With DFT (r2SCAN), we obtain for Li2MnN2 [Ibam] an energy of formation of -0.64 eV/atom.